When a neutral Pd-site vacancy (VPd) in Ti₆PdAu intermetallic (Pm3̄) (32-atom supercell) is calculated with r2SCAN meta-GGA, the density of electronic states g(E) within roughly 0.4 eV on either side of the Fermi level is 1.130 states/eV per atom.
We ran DFT (PBEsol) on MoCo₂Al intermetallic (Fm3̄m) and found that its density of electronic states g(E) within roughly 0.4 eV on either side of the Fermi level is 1.091 states/eV per atom, its spin polarization near the Fermi level is -6.77 % and its largest on-site spin moment is 1.116 μB.
We ran HSE06 hybrid DFT on a neutral Al-site vacancy (VAl) in Fe₇Al₂ intermetallic (P3̄m1) (36-atom supercell) and found that its density of electronic states g(E) within roughly 0.4 eV on either side of the Fermi level is 0.343 states/eV per atom, its spin polarization near the Fermi level is -28.52 %, its net spin magnetic moment per cell is 73.07 μB and its largest on-site spin moment is 3.020 μB.
We ran HSE06 hybrid DFT on Pb substituting for Mg in MgFe2 (Fd-3m) (1 in 8) and found that its density of electronic states g(E) within roughly 0.4 eV on either side of the Fermi level is 0.436 states/eV per atom, its spin polarization near the Fermi level is -45.20 %, its net spin magnetic moment per cell is 41.66 μB and its largest on-site spin moment is 2.878 μB.
When titanium molybdenum gallium carbide (TiMo₃Ga₂C₂) (P3m1) is calculated with mBEEF, the density of electronic states g(E) within roughly 0.4 eV on either side of the Fermi level is 0.467 states/eV per atom.
When Ge₂Si₇C₃ (Cm) is calculated with HSE06 hybrid DFT, the density of electronic states g(E) within roughly 0.4 eV on either side of the Fermi level is 0.055 states/eV per atom.
When Pd2AuSe3 (P-3m1) is calculated with optB88-vdW, the density of electronic states g(E) within roughly 0.4 eV on either side of the Fermi level is 0.368 states/eV per atom.
We ran DFT-LDA on Ag substituting for Mg (next to 2 Cu, 2 La and 8 Mg) in Mg4LaCu (P-62m) (1 in 24) and found that its density of electronic states g(E) within roughly 0.4 eV on either side of the Fermi level is 0.621 states/eV per atom.
When a neutral interstitial H atom (Hᵢ) in scandium cobalt phosphide (ScCoP) (Pnma) (24-atom supercell) is calculated with HISS, the density of electronic states g(E) within roughly 0.4 eV on either side of the Fermi level is 0.389 states/eV per atom.
When Hf substituting for W (site 2 of 7) in Ta4NbW11 (P-4m2) (9.09% Hf) is calculated with DFT (PBEsol), the density of electronic states g(E) within roughly 0.4 eV on either side of the Fermi level is 0.622 states/eV per atom.
We ran DFT (PBEsol) on a neutral Pt antisite on the Ni site (PtNi) in Pt₄Ni₃ intermetallic (R3) (28-atom supercell) and found that its density of electronic states g(E) within roughly 0.4 eV on either side of the Fermi level is 1.480 states/eV per atom, its spin polarization near the Fermi level is -33.03 %, its net spin magnetic moment per cell is 12.27 μB and its largest on-site spin moment is 0.744 μB.
We ran r2SCAN meta-GGA on Pt replacing Cr (PtCr) (site 2 of 3) in chromium sesquiselenide (P3̄1c) (1 in every 16 substituted) and found that its density of electronic states g(E) within roughly 0.4 eV on either side of the Fermi level is 0.199 states/eV per atom, its spin polarization near the Fermi level is 56.98 %, its net spin magnetic moment per cell is 45.97 μB and its largest on-site spin moment is 3.185 μB.
We ran HISS on Li replacing Pd (LiPd) (site 2 of 3) in Zr₃Pd₄ intermetallic (R3̄) (1 in every 16 substituted) and found that its density of electronic states g(E) within roughly 0.4 eV on either side of the Fermi level is 0.483 states/eV per atom.
When Bi replacing Te (BiTe) (site 1 of 4) in zirconium tantalum niobium telluride (Zr₂TaNbTe₈) (P3̄m1) (1 in every 24 substituted) is calculated with r2SCAN+D3(BJ), the density of electronic states g(E) within roughly 0.4 eV on either side of the Fermi level is 0.474 states/eV per atom.
When a neutral Pt-site vacancy (VPt) in ScHfPt intermetallic (Pnma) (24-atom supercell) is calculated with DFT (PBEsol), the density of electronic states g(E) within roughly 0.4 eV on either side of the Fermi level is 0.789 states/eV per atom.
We ran HSE06+D3(BJ) on In replacing Ta (InTa) in 3R-tantalum(IV) selenide (14.3% In doping) and found that its density of electronic states g(E) within roughly 0.4 eV on either side of the Fermi level is 0.382 states/eV per atom.
When a neutral Si interstitial (Siᵢ) in barium gallium silicide (Ba₃Ga₄Si₂) (C2/m) (27-atom supercell) is calculated with DFT-LDA, the density of electronic states g(E) within roughly 0.4 eV on either side of the Fermi level is 0.457 states/eV per atom.
When Bi replacing Sn (BiSn) in barium iridium tin silicide (Ba₂Ir₂SnSi) (P4mm) (1 in every 4 substituted) is calculated with HSE06 hybrid DFT, the density of electronic states g(E) within roughly 0.4 eV on either side of the Fermi level is 0.484 states/eV per atom.
We ran rMS-RPBEl on C replacing N (CN) in lanthanum nitride (LaN₂) (I4/mmm) (4.17% C doping) (remark: doubtful: the cells may differ in a second way, such as a distortion that only some of them made, so their differences needn't come from the stated change) and found that its density of electronic states g(E) within roughly 0.4 eV on either side of the Fermi level is 0.516 states/eV per atom.
We ran BEEF-vdW on zirconium tantalum tungsten carbide (Zr₂Ta₃WC₆) (P3̄m1) and found that its density of electronic states g(E) within roughly 0.4 eV on either side of the Fermi level is 0.319 states/eV per atom.
When Bi replacing Si (BiSi) in ditantalum silicide (I4/mcm) (1 in every 8 substituted) is calculated with DFT (PBEsol), the density of electronic states g(E) within roughly 0.4 eV on either side of the Fermi level is 0.621 states/eV per atom.
When N replacing C (NC) in a sheet of Sc₄C₂F₃ (1 in every 8 substituted) is calculated with DFT (PBEsol), the density of electronic states g(E) within roughly 0.4 eV on either side of the Fermi level is 0.298 states/eV per atom.
When a neutral Ti-site vacancy (VTi) (site 2 of 3) in titanium tantalum nitride (Ti₅TaN₆) (C2/m) (36-atom supercell) is calculated with DFT (PBEsol), the density of electronic states g(E) within roughly 0.4 eV on either side of the Fermi level is 0.386 states/eV per atom.
When Y₆BSe₃S₂ (C2/m) is calculated with MVS, the density of electronic states g(E) within roughly 0.4 eV on either side of the Fermi level is 0.327 states/eV per atom.